Mg1 Mo1 O4 in Cmcm, orthorhombic; PET-OMAD-S (machine-learned potential); G_VRH: 39.70 GPa; Hill Young's modulus E_H: 97.03 GPa; Poisson's ratio (Voigt–Reuss–Hill average): 0.222; longitudinal sound velocity v_l (polycrystalline): 5.347 km s⁻¹; S-wave velocity of the polycrystalline material: 3.196 km s⁻¹; θ_D^el: 446.4 K
ordered Zr0.25Ti0.75Te2 in R-3m, rhombohedral; rVV10; G_VRH: 11.76 GPa; Hill Young's modulus E_H: 31.11 GPa; C11: 66.83 GPa; C12: 18.71 GPa; C13: 16.00 GPa; C33: 38.00 GPa
Ag2 C2 N2 O1 S1 in Pm, monoclinic; MACE-MPA-0+D3(BJ) (machine-learned potential) (remark: doubtful: it relaxed to a cell whose proportions differ from the given one's by over 8%); G_VRH: 5.34 GPa; Hill Young's modulus E_H: 14.35 GPa; highest phonon frequency at q = 0 for the cell used in the calculation: 2216 cm^-1; Poisson's ratio (Voigt–Reuss–Hill average): 0.343; longitudinal sound velocity v_l (polycrystalline): 2.406 km s⁻¹; S-wave velocity of the polycrystalline material: 1.175 km s⁻¹
ordered Zn0.25Mg0.75Se0.25Te0.25S0.5 in Pmm2, orthorhombic; PBEsol; G_VRH: 17.64 GPa; Hill Young's modulus E_H: 47.54 GPa; highest phonon frequency at q = 0 for the cell used in the calculation: 326.8 cm^-1; alloy formation enthalpy from the Pmm2 parent compounds ZnMg3SeTe3 and ZnMg3SeS3: 35.23 meV per atom; Poisson's ratio (Voigt–Reuss–Hill average): 0.347; longitudinal sound velocity v_l (polycrystalline): 4.694 km s⁻¹
ordered In0.8Al0.2N in I-4m2, tetragonal; PBEsol; G_VRH: 61.10 GPa; Hill Young's modulus E_H: 161.0 GPa; C11: 249.6 GPa; C12: 67.18 GPa; C13: 124.7 GPa; C33: 188.7 GPa
ScCuSi in P63/mmc; PET-MAD-S 1.6 (machine-learned potential); G_VRH: 63.95 GPa; Hill Young's modulus E_H: 158.4 GPa; C11: 232.0 GPa; C12: 76.79 GPa; C13: 67.29 GPa; C33: 102.3 GPa
F6 Ga1 Y1 in R-3, rhombohedral; PBEsol; G_VRH: 19.50 GPa; Hill Young's modulus E_H: 33.90 GPa; C11: 35.09 GPa; C12: -22.30 GPa; C13: 6.22 GPa
In2GaNAs2 in P3m1; SevenNet-l3i5 (machine-learned potential); G_VRH: 21.66 GPa; Hill Young's modulus E_H: 57.36 GPa; C11: 77.72 GPa; C12: 36.31 GPa; C13: 36.77 GPa; C33: 124.5 GPa
Al2 Li1 Sc3 in P4/mmm, tetragonal; SevenNet-l3i5 (machine-learned potential); G_VRH: 14.23 GPa; Hill Young's modulus E_H: 39.51 GPa; C11: 79.44 GPa; C12: 40.58 GPa; C13: 58.70 GPa; C33: 58.41 GPa
BaMgPH in P3m1; PET-OMat-S (machine-learned potential); G_VRH: 26.09 GPa; Hill Young's modulus E_H: 63.94 GPa; C11: 96.90 GPa; C12: 43.16 GPa; C13: 21.17 GPa; C33: 36.82 GPa
ordered Ba0.75Ca0.25ZnGe in C2/m, monoclinic; PET-OMat-S (machine-learned potential); G_VRH: 26.27 GPa; Hill Young's modulus E_H: 64.81 GPa; highest phonon frequency at q = 0 for the cell used in the calculation: 200.1 cm^-1; alloy formation enthalpy from the P63/mmc parent compounds BaZnGe and CaZnGe: 16.64 meV per atom; Poisson's ratio (Voigt–Reuss–Hill average): 0.234; longitudinal sound velocity v_l (polycrystalline): 3.833 km s⁻¹
Ag2 Ge1 Hg1 Se2 Te2 in Fmm2, orthorhombic; PET-MAD-S 1.6 (machine-learned potential); G_VRH: 13.27 GPa; Hill Young's modulus E_H: 36.31 GPa; Poisson's ratio (Voigt–Reuss–Hill average): 0.368; longitudinal sound velocity v_l (polycrystalline): 3.162 km s⁻¹; S-wave velocity of the polycrystalline material: 1.445 km s⁻¹; θ_D^el: 157.0 K
Li2TaBiO6 in R3; MACE-MPA-0 (machine-learned potential); G_VRH: 71.96 GPa; Hill Young's modulus E_H: 175.4 GPa; C11: 183.6 GPa; C12: 45.04 GPa; C13: 67.86 GPa; C33: 212.8 GPa
Cu2 P1 S4 in I-42m, tetragonal; PET-OMat-S (machine-learned potential); G_VRH: 15.69 GPa; Hill Young's modulus E_H: 42.08 GPa; C11: 56.95 GPa; C12: 27.99 GPa; C13: 46.18 GPa; C33: 66.27 GPa
Cu4 Li1 Ti1 in F-43m, cubic; PET-OMAD-S (machine-learned potential); G_VRH: 56.36 GPa; Hill Young's modulus E_H: 146.1 GPa; C11: 174.1 GPa; C12: 92.05 GPa; C44: 69.72 GPa; Poisson's ratio (Voigt–Reuss–Hill average): 0.296
Ba2 Cu1 I1 O2 in R-3m, rhombohedral; PBEsol; G_VRH: 14.68 GPa; Hill Young's modulus E_H: 39.60 GPa; C11: 68.23 GPa; C12: 36.51 GPa; C13: 29.32 GPa
Ir1 Pt4 in I4/m, tetragonal; PET-OMat-S (machine-learned potential); G_VRH: 70.11 GPa; Hill Young's modulus E_H: 192.4 GPa; C11: 330.0 GPa; C12: 202.9 GPa; C13: 218.8 GPa; C33: 317.1 GPa
CuHg2AlSe4 in I-42m; PET-OMat-S (machine-learned potential); G_VRH: 19.41 GPa; Hill Young's modulus E_H: 51.64 GPa; C11: 65.43 GPa; C12: 41.11 GPa; C13: 43.71 GPa; C33: 68.59 GPa
Pd1 Sb2 in Pnnm, orthorhombic; PET-MAD-S 1.6 (machine-learned potential); G_VRH: 31.13 GPa; Hill Young's modulus E_H: 82.78 GPa; Poisson's ratio (Voigt–Reuss–Hill average): 0.330; longitudinal sound velocity v_l (polycrystalline): 3.895 km s⁻¹; S-wave velocity of the polycrystalline material: 1.963 km s⁻¹; θ_D^el: 227.3 K
Ca1 O3 Pd1 in P6_322, hexagonal; PBEsol; G_VRH: 46.18 GPa; Hill Young's modulus E_H: 120.9 GPa; C11: 136.0 GPa; C12: 74.30 GPa; C13: 68.94 GPa
AuGeSiP3 in Cm; PET-OMAD-S (machine-learned potential); G_VRH: 36.19 GPa; Hill Young's modulus E_H: 96.14 GPa; Poisson's ratio (Voigt–Reuss–Hill average): 0.328; longitudinal sound velocity v_l (polycrystalline): 5.068 km s⁻¹; S-wave velocity of the polycrystalline material: 2.563 km s⁻¹; θ_D^el: 317.2 K
ordered K0.5Rb0.5GaTe2 in I422, tetragonal; SevenNet-0 (machine-learned potential); G_VRH: 5.92 GPa; Hill Young's modulus E_H: 15.63 GPa; highest phonon frequency at q = 0 for the cell used in the calculation: 199.4 cm^-1; alloy formation enthalpy from the I4/mcm parent compounds RbGaTe2 and KGaTe2: 1.602 meV per atom; Poisson's ratio (Voigt–Reuss–Hill average): 0.319; longitudinal sound velocity v_l (polycrystalline): 2.193 km s⁻¹
S1 Sc2 Se2 in C2/m, monoclinic; PET-MAD-S 1.6 (machine-learned potential); G_VRH: 39.13 GPa; Hill Young's modulus E_H: 93.80 GPa; Poisson's ratio (Voigt–Reuss–Hill average): 0.199; longitudinal sound velocity v_l (polycrystalline): 5.091 km s⁻¹; S-wave velocity of the polycrystalline material: 3.122 km s⁻¹; θ_D^el: 359.9 K
Ge1 Li2 Te4 Zn1 in I-42m, tetragonal; MACE-MPA-0 (machine-learned potential); G_VRH: 10.29 GPa; Hill Young's modulus E_H: 27.41 GPa; C11: 34.91 GPa; C12: 23.18 GPa; C13: 22.25 GPa; C33: 38.61 GPa
C1 Si3 in P31m, trigonal; PBEsol; G_VRH: 92.01 GPa; Hill Young's modulus E_H: 225.4 GPa; highest phonon frequency at q = 0 for the cell used in the calculation: 816.2 cm^-1; ΔE_mix vs. P63/mmc Si and P63/mmc C: 60.62 meV per atom; Poisson's ratio (Voigt–Reuss–Hill average): 0.225; Vickers hardness (empirical model): 13.89 GPa
TiRu2P2 in I4/mmm; PET-MAD-S 1.6 (machine-learned potential); G_VRH: 92.38 GPa; Hill Young's modulus E_H: 239.8 GPa; C11: 335.1 GPa; C12: 129.5 GPa; C13: 113.4 GPa; C33: 400.9 GPa
NaBaAs in P-6m2; PBEsol; G_VRH: 12.05 GPa; Hill Young's modulus E_H: 31.96 GPa; C11: 60.43 GPa; C12: 36.37 GPa; C13: 7.38 GPa; C33: 58.00 GPa
Ga2In4N3As3 in Pmm2; PBEsol; G_VRH: 35.40 GPa; Hill Young's modulus E_H: 93.92 GPa; Poisson's ratio (Voigt–Reuss–Hill average): 0.327; Vickers hardness (empirical model): 5.346 GPa; longitudinal sound velocity v_l (polycrystalline): 4.725 km s⁻¹; S-wave velocity of the polycrystalline material: 2.399 km s⁻¹
HfZr5C3N3 in P3m1; MACE-MPA-0 (machine-learned potential); G_VRH: 131.2 GPa; Hill Young's modulus E_H: 329.8 GPa; C11: 432.1 GPa; C12: 134.5 GPa; C13: 110.4 GPa; C33: 457.1 GPa